First-principles data

According to optB86b-vdW, P2SeS2 (space group Cm) (remark: doubtful: it includes the strain energy of another functional's geometry) has an energy of mixing from P2Se3 and P2S3 in the C2/m structure of 12.49 meV/atom.